r2SCAN+rVV10 predicts that the etch step (*Si)2SiCl2 → the surface without it + SiCl2(g) (SiCl2 leaving; once the site has reacted with 1 HCl) on Si(111) with one H bonded to every outermost Si atom (1.15 nm² surface cell) has a ZPE correction to ΔEr to the separated products of -0.10 eV.

rev-vdW-DF2 gives Ru(chd) adsorbed on Ru(10-15) (chd: 1,3-cyclohexadiene) a q_Bader(ads) of -0.18 e, a ΔΦ upon adsorption (1 adsorbate per 1.35 nm²) of -0.72 eV and a maximum harmonic vibrational wavenumber of the adsorbate of 3066 cm-1.

CCSD(T)//PBE0-D3(BJ) gives the gas-phase reaction BiCl2(SMe) → BiCl2 + SMe (remark: not checked against measurements) a ΔH_diss(298 K) of the bond of 215.3 kJ/mol.

B2GP-PLYP-D3(BJ)//ωB97X-D3(BJ) gives the gas-phase dissociation SiHFCl2 → SiHCl2 + F (remark: not checked against measurements) a bond dissociation energy (BDE) at 0 K of 6.58 eV.

harmonic transition-state theory on RPBE//rev-vdW-DF2 predicts that NH* + * → H* + N* on Si-terminated TaSi₂(101̄2), with * a surface site (remark: the surface itself rearranges) has a log10 of the forward rate constant in s⁻¹ at 200 °C of -1.3, a log10 of the forward rate constant in s⁻¹ at 300 °C of 1.3, a log10 of the forward rate constant in s⁻¹ at 400 °C of 3.1 and a log10 kb (s⁻¹ per site, unit coverages) at 300 °C of 2.9.

rev-vdW-DF2 predicts that boron carbide (B₁₃C₂) (remark: not checked against measurements) has a harmonic ΔG of formation at 200 °C of -0.095 eV atom⁻¹, a harmonic ΔG of formation at 300 °C of -0.096 eV atom⁻¹ and a harmonic ΔG of formation at 400 °C of -0.097 eV atom⁻¹.

ωB97X-D3(BJ) predicts that a reaction intermediate of HfI₄ + Al(CH₃)₂Cl → HfClI₃ + Al(CH₃)₂I (ligand exchange, gas phase) (singlet state, old and new bonds both present) has a Hf–I distance (bond broken in the reaction) of 2.82 Å, a Hf-I Mayer bond order (bond broken by the reaction) of 0.75, an Al–Cl distance (bond broken in the reaction) of 2.28 Å, an Al-Cl Mayer bond order (bond broken by the reaction) of 0.63, a Hf-Cl bond distance (bond that forms during the reaction) of 2.58 Å and a Hf-Cl Mayer bond order (bond formed by the reaction) of 0.57.

ωB97M-V//ωB97X-D3(BJ) gives the gas-phase ligand exchange RuCp2 + AlH3 → RuHCp + AlH2Cp (remark: not checked against measurements) a H(products) − H(reactants) at 298 K of 276.6 kJ/mol, a ΔGr at 1 bar and 100 °C of 247.7 kJ/mol, a ΔGr at 1 bar and 200 °C of 240.2 kJ/mol, a ΔGr at 1 bar and 300 °C of 232.8 kJ/mol and a ΔGr at 1 bar and 400 °C of 225.4 kJ/mol.

r2SCAN gives a Ga atom (bonded to 4 O; 3.62 Å from the defect) at interstitial H (charge +1; as a hydroxyl; nearest metals Ga at 2.4 Å, Zn at 2.5 Å, Ga at 3.2 Å, In at 3.3 Å and In at 3.6 Å) in a-InGaZnO (In:Ga:Zn = 1:1:2) (remark: not checked against measurements; a learned potential made the glass; without the cell's charged background, about 0.2 eV higher per unit of positive charge; with the core hole its sign may differ) an initial-state Ga 1s core-level shift (CLS) from the mean Ga binding energy in the defect-free film of 0.30 eV and an initial-state contribution to the Ga 1s binding energy shift, referenced to the same atom with no defect present of 0.02 eV.

LAK on r2SCAN geometries gives a Zn atom (neighbours O at 1.93, 1.96, 1.97 and 2.02 Å; nearest metal Zn at 2.97 Å; 2.41 Å from the defect) at interstitial H (charge 0; as H on metal; nearest metals Zn at 1.7 Å, Zn at 1.7 Å, Zn at 2.4 Å, Zn at 2.5 Å and Zn at 2.9 Å) in a-In-Zn-O (cation ratio In:Zn = 1:5) (remark: a learned potential made the glass; the structure isn't a minimum in HSE06; the isotropic part lacks core polarization; this form is never the stable one in HSE06) an isotropic ⁶⁷Zn hyperfine coupling constant of -8.4 MHz, a smallest-magnitude principal value of the ⁶⁷Zn hyperfine tensor of -7.5 MHz, a ⁶⁷Zn HFC tensor principal value of intermediate magnitude of -7.8 MHz and a largest-magnitude principal value of the ⁶⁷Zn hyperfine tensor of -10.0 MHz.

r2SCAN+rVV10 gives O₂ adsorbed on hydroxylated monoclinic HfO₂(1̄11), with 2.3 terminal OH, 2.3 bridging OH and 2.3 H₂O per nm² (not dissociated, surface concentration 0.76E14 cm-2) a total Bader charge summed over the adsorbate atoms, net of nuclear charge of -0.02 e, a vacuum energy level shift on adsorption of -0.10 eV and an adsorbate spin magnetic moment from Hirshfeld partitioning (absolute value) of 1.95 Bohr magnetons.

CCSD(T)//ωB97X-D3(BJ) gives the gas-phase dissociation AlF3(CO) → AlF3 + CO (remark: not checked against measurements) a bond dissociation energy (BDE) at 0 K of 0.58 eV.